DFT results

| Formula | Space group | Case | Method | Remark | Isotropic part of the ¹³⁹La hyperfine tensor [MHz] | Anisotropic ¹³⁹La hyperfine coupling constant b (A∥ = a + 2b) [MHz] |
|---|---|---|---|---|---|---|
| hexagonal lanthanum(III) oxide | #164 | cobalt substituting for lanthanum, charge -2, spin 1, about C1 symmetry, nucleus: La with 7 O at 2.33 to 2.99 Å, 3.43 Å from the atom with the most spin, mean of 2 alike | HSE06 | hardly checked against measurements for such a metal; the isotropic part lacks core polarization | -2.94 | -0.31 |